First-principles data

AlGaPdLa (R3m) by DFT-PBEsol => cell volume per atom 21.1 Å³ per atom
Ge2SbTe4 (P-1), Cl dopant on a Te site (5-fold site), 1/20 substitution by DFT-HSE06 => electronic density of states near the Fermi level (within about 0.4 eV) 0.306 states/eV per atom
Ni2CoVSi5(100) surface (Imm2), 5.7 Å slab by DFT-r2SCAN => E_surf 1.90 J/m2
Ir2Sc3Mg, thin film exposing the (110) face, ca. 9 Å thick, in the ordered crystal's own setting, outermost Ir sites occupied by Rh by DFT-r2SCAN => E_vac − EF 3.74 eV